Simulation summary

KCdICl2 (space group Cmcm) | r2SCAN+rVV10 | modulus of the chlorine nuclear quadrupole coupling e²Qq/h: 24.5 MHz | highest ν_NQR(Cl): 12.2 MHz
Sc₂Ni₃Zn₂ (space group No. 166) | r2SCAN meta-GGA | modulus of the zinc nuclear quadrupole coupling e²Qq/h: 14.7 MHz | highest ν_NQR(Zn): 4.41 MHz
MgHfPd2Cu2Al2 (space group P-4m2) | r2SCAN meta-GGA | modulus of the hafnium nuclear quadrupole coupling e²Qq/h: 552 MHz | highest ν_NQR(Hf): 118 MHz | V_zz at the Pd nucleus: -1.55 ×10²¹ V/m² | electric field gradient asymmetry η at the palladium nucleus: 0.24 | modulus of the palladium nuclear quadrupole coupling e²Qq/h: 24.8 MHz | highest ν_NQR(Pd): 7.35 MHz
Cs₂S₂ (space group No. 71) | r2SCAN+rVV10 | modulus of the sulfur nuclear quadrupole coupling e²Qq/h: 46.1 MHz | highest ν_NQR(S): 23.0 MHz